Computed values

formula, symmetry, method, bulk modulus B [GPa]
Ni4Ti2Hf2Si3Ge, No. 8, SevenNet-l3i5 (machine-learned potential), 154
Ba-Mn-Al-In compound BaMnAlIn2, No. 123, GGA-PBEsol, 66
In2Ga6As2Bi3Sb3, No. 5, PET-OMAD-S (machine-learned potential), 46
Cr-Ni compound CrNi5, No. 189, SevenNet-l3i5 (machine-learned potential), 236